1. ZnAlAsS (space group No. 160), with the lattice vectors of ZnAlPS: HSE06 computed band gap 2.46 eV